| Compound | Case | Theory | Remark | Lower limit of log10 of the uptake rate on Si3N4 over that on SiO2 (150 °C) | Lower limit of log10 of the uptake rate on Si3N4 over that on SiO2 (250 °C) | Lower limit of log10 of the uptake rate on Si3N4 over that on SiO2 (350 °C) | Upper limit of log10 of the uptake rate on Si3N4 over that on SiO2 (150 °C) | Upper limit of log10 of the uptake rate on Si3N4 over that on SiO2 (250 °C) | Upper limit of log10 of the uptake rate on Si3N4 over that on SiO2 (350 °C) |
|---|---|---|---|---|---|---|---|---|---|
| amorphous Si3N4 bearing 4.3 NH2 and 4.3 NH nm⁻² compared with amorphous SiO2 bearing 4.1 OH nm⁻² | initial uptake of tricarbonyl(trimethylenemethane)ruthenium after the inhibitor butanal (100 Pa; a full layer wherever it stays), precursor at 10 Pa | transition-state theory on ωB97M-V//r2SCAN+rVV10 (no better than guessing on published processes) | r2SCAN+rVV10 missed its lab check on sticking probabilities; first steps on ideal surfaces, not a film's selectivity; one patch of a glass that a learned potential made; the limits are for a further step that takes 1 s or no time; the reference surface relaxed to a lower form; the slab has a lower form; this approach missed its lab check on selectivity | -6.0 | -5.3 | -5.0 | -4.7 | -2.6 | 0.0 |